First-principles data

Q: What does r2SCAN+rVV10 give for Al4(P2S6)3 [C2] (at 300 K)?
A: The median speed of heat-carrying phonons along the highest-κ direction is 3.7 km s⁻¹ and the median phonon lifetime (heat-carrying modes, κ$_{max}$ direction) is 17 ps.

Q: What does r2SCAN+rVV10 give for rhombohedral ScP$_{2}$S$_{6}$ [R3, No. 146] (at 600 K)?
A: The median speed of heat-carrying phonons along the highest-κ direction is 1.9 km s⁻¹ and the median phonon lifetime (heat-carrying modes, κ$_{max}$ direction) is 5.5 ps.

Task: estimate the r2SCAN+rVV10 result for Ag2AsPS4 [P1] (at 300 K).
Answer: median speed of heat-carrying phonons along the highest-κ direction 1.4 km s⁻¹ and median phonon lifetime (heat-carrying modes, κ$_{max}$ direction) 10 ps

Q: What does r2SCAN+rVV10 give for orthorhombic PdS$_{2}$ [Pbca, No. 61] (at 300 K)?
A: The median v$_{g}$ of heat-carrying phonons along the direction of lowest κ is 1.3 km s⁻¹ and the τ$_{median}$ of heat carriers along the axis of smallest κ is 59 ps.